[r²SCAN on HSE06 geometries] 4H-SiC [P63mc], Ga on Si's site next to interstitial O, 4H polytype, charge 0, spin 1/2, on the quasi-cubic site of Si, about Cs symmetry, nucleus: Si with 4 C at 1.81 to 1.88 Å, 1.81 Å from the atom with the most spin, mean of 2 alike (remark: the isotropic part lacks core polarization): ²⁹Si isotropic hf coupling (Axx + Ayy + Azz)/3 = 33.9 MHz, ²⁹Si anisotropic hyperfine parameter b (with A∥ = a + 2b) = 1.01 MHz